Simulation summary

Q: What does r2SCAN give for the point defect Cd_{Ta} in TiTaN2 [I41/amd, No. 141] (atomically ordered alloy)?
A: The Bader charge on Cd is 1.14 e, the local magnetic moment on Cd is 0 μ_B, the defect relaxation volume is 5.7 Å^3 and the nearest Cd–N separation is 2.26 Å.

Task: estimate the r2SCAN result for the point defect Cd_{N} in MoN [Pnma, No. 62].
Answer: Bader charge on Cd -0.31 e, local magnetic moment on Cd 0 μ_B, defect relaxation volume 16.1 Å^3, nearest Cd–Mo separation 2.45 Å and nearest Cd–N separation 2.82 Å

Q: What does r2SCAN give for the point defect Cd_{Mo} in Mo3Si [Pm-3n, No. 223]?
A: The Bader charge on Cd is 0.06 e, the local magnetic moment on Cd is 0 μ_B, the defect relaxation volume is 5.4 Å^3, the nearest Cd–Mo separation is 2.55 Å and the nearest Cd–Si separation is 2.76 Å.

Task: estimate the r2SCAN result for Cd migration by the interstitial mechanism in TiN [Fm-3m].
Answer: Q_B(Cd, TS) from Bader charge analysis 0.74 e, transition-state cadmium magnetic moment 0 μ_B, relaxation volume ΔV_rel at the transition state 29.2 Å^3, shortest Cd-N interatomic distance at the saddle point 2.01 Å and shortest Cd-Ti interatomic distance at the saddle point 2.30 Å

Task: estimate the r2SCAN result for Cd migration by the vacancy mechanism in TiB2 [P6/mmm] (on Ti's site, paired with a vacancy of Ti).
Answer: Q_B(Cd, TS) from Bader charge analysis 0.59 e, transition-state cadmium magnetic moment 0 μ_B, relaxation volume ΔV_rel at the transition state 10.6 Å^3, shortest Cd-B interatomic distance at the saddle point 2.35 Å and shortest Cd-Ti interatomic distance at the saddle point 2.62 Å

Q: What does r2SCAN give for interstitial Te in zinc-blende CdTe [F-43m] (charge +2, atom: Cd with 4 Te at 2.74 to 3.20 Å, 3.2 Å from the defect) (remark: metastable, as the same atoms form a lower defect)?
A: The QTAIM atomic charge of Cd in the ground state is 0.58 e and the defect-induced change in the Bader charge on cadmium is -0.02 e.